DFT results

compound & system & method & remark & result \\
\hline
anatase cell of 16 TiO2 units with 1 Be and 2 Ta occupying Ti positions & lowest in energy of the arrangements tried, relaxed to σ_ij = 0, P1 space group, ideal anatase frame with a ≤ b, one domain, fixed-strain response at 0 K & LDA & the same calculation in r2SCAN+rVV10 missed its lab check; the cell is polar, so this may be a frozen ferroelectric's response & average static permittivity ⟨ε_s⟩ 41.9; static relative permittivity along the a axis 53.9; zero-frequency dielectric constant for E ∥ b 47.7; static relative permittivity along the c axis 24.2 \\
a-In–Ga–Zn–O with cation ratio In:Ga:Zn = 3:1:1 & O atom (bonded to 1 In and 2 Ga at 1.86 to 2.28 Å), melt-quench model no. 1, without defects & r2SCAN & such values missed their lab check; a learned potential made the glass & C_Q (e²qQ/h) of ¹⁷O 5.23 MHz; η_Q 0.26 \\
an isolated pair of neutral Sn and W atoms & lowest electronic state found, the interaction energy over the bare nuclei's repulsion & scalar-relativistic r2SCAN & not checked against measurements & interatomic screening function at 0.4 Å separation 0.0612; interatomic screening function at 0.45 Å separation 0.0475; interatomic screening function at 0.5 Å separation 0.0376; interatomic screening function at 0.6 Å separation 0.0245; interatomic screening function at 0.7 Å separation 0.0164; interatomic screening function at 0.8 Å separation 0.0110 \\
In-Zn-O in the amorphous phase (In:Zn at. ratio 1:1) & In atom (bonded to 5 O; 2.74 Å from the defect) at an O vacancy holding two H (charge 0; as two H on metals; the missing O was bonded to 3 In and 1 Zn; nearest metals Zn at 1.9 Å, In at 2.1 Å, In at 2.2 Å, In at 2.7 Å and Zn at 3.2 Å) & r2SCAN & not checked against measurements; a learned potential made the glass; with the core hole its sign may differ & initial-state In 1s core-level binding energy shift relative to the In average in the defect-free film 0.58 eV; In 1s binding energy shift in the initial-state approximation, relative to the same atom without the defect 0.20 eV \\
the gas-phase dissociative ionization e⁻ + Ti(NH2)(NMe2) → Ti(NH2)⁺ + NMe2 + 2 e⁻ & - & ωB97M-V//ωB97X-D3(BJ) & not checked against measurements; unsure, as CCSD(T) disagrees; a structure keeps a stray imaginary mode & E_th (thermochemical, 0 K) 9.62 eV \\
bare (111) face of copper & tricarbonyl(trimethylenemethane)ruthenium adsorbed on a full inhibitor layer of pivalic acid (bound by tBuCOOH → C5H9O2* + ½ H2; 3.4 per nm²), less one molecule per cell,, 1.48 nm² periodic slab, gas held at 10 Pa & transition-state theory on rev-vdW-DF2//r2SCAN+rVV10 & not checked against measurements; the inhibitors move aside, over an unknown barrier; with estimated vibrations & log₁₀ of the equilibrium fractional surface coverage of the undissociated molecule at 250 °C, reactions excluded -9.9 \\
gas-phase reaction Hf(NHMe)(NMe2)3 → HfH(NMe2)3 + HN=CH2 & - & PBE0-D3(BJ) & not checked against measurements & enthalpy of reaction at 298 K 208.7 kJ mol⁻¹; entropy change of the reaction at 298 K and 1 bar 145 J/(mol K) \\
two-atom system of uncharged C and Ba in free space & lowest potential curve found, separated-atom asymptote set to zero & scalar-relativistic MP2 & not checked against measurements & interaction energy at a separation of 1.6 Å 1.463 eV; interaction energy at a separation of 1.8 Å -0.859 eV; interaction energy at a separation of 2 Å -1.524 eV \\